Simulation summary

With vdW-DF-cx, we obtain for a neutral Zn monovacancy in rhombohedral ZnAg₂La in R3̄m (pure-element reservoirs, 32-atom supercell) (remark: doubtful: it includes the strain energy of another functional's geometry) a defect formation energy of 1.42 eV.

Calculations on a neutral Te-on-Se antisite defect in tetragonal Cd₃Se₂Te in I4̄m2 (pure-element reservoirs, 30-atom supercell) with DFT (PBEsol) yield a defect formation energy of 0.39 eV.

Calculations on a neutral Ca vacancy in Ca2NI in P63/mmc (32-atom cell, from the pure elements) with r2SCAN+D3(BJ) yield a defect formation energy of 5.33 eV.

With SCAN+rVV10, we obtain for a neutral N vacancy (next to 2 Ga and 4 Sc) in Sc3GaN4 in C2/m (32-atom cell, from the pure elements) (remark: doubtful: it includes the strain energy of another functional's geometry) a defect formation energy of 3.54 eV.

Calculations on a neutral Sb-on-Si antisite in Ni9SiSb2 in P4/mmm (48-atom cell, from the pure elements) with SevenNet-0 (machine-learned potential) yield a defect formation energy of 1.18 eV.

With r2SCAN+SOC, we obtain for a neutral La-on-Au antisite defect in monoclinic Au₂Rh₇La₃ in C2/m (pure-element reservoirs, 36-atom supercell) (remark: doubtful: it includes the strain energy of another functional's geometry) a defect formation energy of -0.15 eV.

Calculations on a neutral Ru monovacancy in tetragonal RhRuBaP₂ in I4̄m2 (pure-element reservoirs, 25-atom supercell) with PET-OMAD-S (machine-learned potential) yield a defect formation energy of 2.10 eV.

Calculations on a neutral Hf monovacancy (site 1 of 2) in hexagonal ZnHf₄C₂Sb in P6̄m2 (pure-element reservoirs, 32-atom supercell) with DFT (PBEsol) yield a defect formation energy of 3.91 eV.

With DFT (r2SCAN), we obtain for a neutral C interstitial in rhombohedral Cu₂YMg₄ in R3̄m (pure-element reservoirs, 28-atom supercell) a defect formation energy of 0.78 eV.

Calculations on a neutral F interstitial in trigonal MoTiS₂Se₂ in P3m1 (pure-element reservoirs, 24-atom supercell) with HSE06+D3(BJ) (remark: doubtful: it includes the strain energy of another functional's geometry) yield a defect formation energy of -2.19 eV.

With PET-OMat-S+D3(BJ) (machine-learned potential), we obtain for neutral interstitial Sb in cubic Sn₃Sb₄ in P4̄3m (28-atom simulation cell, Sb-rich chemical potentials) a defect formation energy of 0.59 eV.

With hybrid DFT (HSE06), we obtain for a neutral Ag-on-Bi antisite defect in rhombohedral ZrBi₃Ag₃S₈ in R3̄m (pure-element reservoirs, 30-atom supercell) (remark: doubtful: it includes the strain energy of another functional's geometry) a defect formation energy of 1.86 eV.

Calculations on a neutral La monovacancy in rhombohedral La₂SeF₂Cl₂ in R3̄m (pure-element reservoirs, 28-atom supercell) with PET-OMat-S+D3(BJ) (machine-learned potential) (remark: doubtful: the cell, or its vacuum, may be too small for this result) yield a defect formation energy of 9.11 eV.

With DFT (r2SCAN), we obtain for a neutral Se-on-S antisite defect in orthorhombic Sr₃SSe₂ in Immm (pure-element reservoirs, 30-atom supercell) a defect formation energy of 0.17 eV.

Calculations on a neutral Rb monovacancy in monoclinic CuRbCl₃ in C2/c (pure-element reservoirs, 40-atom supercell) with DFT (PBEsol) yield a defect formation energy of 4.40 eV.

Calculations on a neutral Zn monovacancy (site 2 of 2) in trigonal Zn₂HgMg₃Te₆ in P3m1 (pure-element reservoirs, 36-atom supercell) with N12 yield a defect formation energy of 2.53 eV.

Calculations on a neutral O interstitial in M'-LuTaO4 in P2/c (24-atom cell, from the pure elements) with DFT (PBEsol) yield a defect formation energy of 1.22 eV.

With PBEsol+D3(BJ), we obtain for a neutral Ge monovacancy in orthorhombic Mg₂GeO₄ in Fddd (pure-element reservoirs, 28-atom supercell) (remark: doubtful: it includes the strain energy of another functional's geometry) a defect formation energy of 11.38 eV.

Calculations on a neutral Co monovacancy (site 2 of 3) in tetragonal RuCo₃La₂Ge₄ in P4̄m2 (pure-element reservoirs, 30-atom supercell) with MACE-MPA-0 (machine-learned potential) yield a defect formation energy of 0.82 eV.

Calculations on a neutral Rh-on-Ge antisite in RhPtGe in F-43m (24-atom cell, from the pure elements) with PET-OMat-S (machine-learned potential) yield a defect formation energy of 3.31 eV.

With DFT (LDA), we obtain for a neutral Sb-on-In antisite defect (site 2 of 3) in triclinic ordered In₀.₇₅Al₀.₂₅As₀.₅Sb₀.₅ in P1 (pure-element reservoirs, 32-atom supercell) (remark: doubtful: it includes the strain energy of another functional's geometry) a defect formation energy of 1.36 eV.

With DFT (r2SCAN), we obtain for a neutral Sb-on-Bi antisite defect (site 1 of 3) in monoclinic Bi₅Sb₇ in Cm (36-atom simulation cell, Bi-rich chemical potentials) a defect formation energy of 0.06 eV.

Calculations on a neutral Sn vacancy (site 2 of 2) in Ni3Ag3Sn2 in Pmm2 (32-atom cell, from the pure elements) with DFT (PBEsol) yield a defect formation energy of 2.00 eV.

With SG4, we obtain for neutral interstitial Si in orthorhombic PdPt₃Ca₂Si₄ in C222 (pure-element reservoirs, 30-atom supercell) (remark: doubtful: it includes the strain energy of another functional's geometry) a defect formation energy of 1.71 eV.